{"compound": "Na3AuSe2", "space_group": "R-3c", "system": "cell parameters taken from Na3AuS2", "method": "PBEsol", "remark": "without LO-TO splitting", "ω_max(Γ) [1/cm]": 265}
{"compound": "GaAl3PAs3", "space_group": "Cm", "system": "-1.5% biaxial strain in the (010) plane", "method": "r2SCAN+D3(BJ)", "remark": "without LO-TO splitting", "ω_max(Γ) [1/cm]": 440}
{"compound": "Cd3MgTe4", "space_group": "P-4m2", "method": "PET-OMAD-S (machine-learned potential)", "remark": "without LO-TO splitting", "ω_max(Γ) [1/cm]": 260}
{"compound": "MgSc2Se4", "space_group": "R-3m", "method": "r2SCAN+D3(BJ)", "remark": "without LO-TO splitting", "ω_max(Γ) [1/cm]": 365}
{"compound": "YLu3Sb2Se2", "space_group": "Cm", "system": "on the lattice of YLu3Sb2Te2", "method": "SevenNet-0 (machine-learned potential)", "remark": "without LO-TO splitting", "ω_max(Γ) [1/cm]": 133}
{"compound": "Fe3Al2Sn", "space_group": "P-3m1", "method": "MACE-MPA-0 (machine-learned potential)", "remark": "without LO-TO splitting", "ω_max(Γ) [1/cm]": 279}
{"compound": "ZrTiNb2N2", "space_group": "Pm", "method": "PBEsol", "remark": "without LO-TO splitting", "ω_max(Γ) [1/cm]": 594}
{"compound": "Ta4Cu", "space_group": "Fmmm", "method": "PBEsol", "remark": "without LO-TO splitting", "ω_max(Γ) [1/cm]": 213}
{"compound": "silver hydride", "space_group": "P6_3/mmc", "method": "PET-OMAD-S (machine-learned potential)", "remark": "without LO-TO splitting", "ω_max(Γ) [1/cm]": 924}
{"compound": "Mg6CdZnTe8", "space_group": "P4/mmm", "method": "PBEsol", "remark": "without LO-TO splitting", "ω_max(Γ) [1/cm]": 199}
{"compound": "MgPb2S2Se", "space_group": "I4/mmm", "system": "at 4 GPa", "method": "PBEsol", "remark": "without LO-TO splitting", "ω_max(Γ) [1/cm]": 299}
{"compound": "Pb2Cd2S3Se", "space_group": "R-3m", "method": "PET-OMAD-S (machine-learned potential)", "remark": "without LO-TO splitting", "ω_max(Γ) [1/cm]": 247}
{"compound": "RbKSb2S4", "space_group": "C2", "method": "MACE-MPA-0 (machine-learned potential)", "remark": "without LO-TO splitting", "ω_max(Γ) [1/cm]": 320}
{"compound": "hafnium lead carbide MAX phase", "system": "-0.75% biaxial strain parallel to (0001)", "method": "r²SCAN", "remark": "without LO-TO splitting", "ω_max(Γ) [1/cm]": 594}
{"compound": "LiAuH2", "space_group": "R-3m", "method": "vdW-DF2", "remark": "without LO-TO splitting", "ω_max(Γ) [1/cm]": 1911}
{"compound": "AgCu5", "space_group": "P4/mmm", "system": "under 10 GPa", "method": "HISS", "remark": "without LO-TO splitting", "ω_max(Γ) [1/cm]": 262}